polar orthorhombic (Pca21) ZrO2 with Nd on 6.25% of the cation sites and compensating vacancies on 1.56% of the O sites, (001) film at -2% biaxial strain, one quasi-random Zr30Nd2O63 cell, lowest unconstrained path found for polarization reversal in 32 formula units | LDA (remark: not checked against measurements) | ΔEsw (switching barrier): 29.7 meV per formula unit